First-principles data

compound  space group  system  functional  magnetic moment [μB per atom]
Sr3Fe2O4Cl2  I4/mmm  -  GGA-PBEsol  0.6
TaCo2Ni  I-4m2  +4.5% shear strain between [100] and [001]  r²SCAN  0.5
D019 WCo3  P63/mmc  -  HSE  0.6
Co3Pd  P63/mmc  spins alternating (0001) planes  GGA-PBEsol  0.0